## PdPt2Si in Cmcm, #63
RPBE results
remark: +0.19 eV and +0.34 eV on other faces
RPBE adsorption energy of H relative to that of OH: 0.09 eV

## A15 HgZr3
RPBE results
remark: +1.13 eV and +0.86 eV on other faces
RPBE adsorption energy of H relative to that of OH: 1.11 eV